First-principles data

1. TaSn2S2Se4 in C2/m: DFT (LDA) D(E) averaged from about 0.2 eV below to about 0.2 eV above EF 0.224 states/eV per atom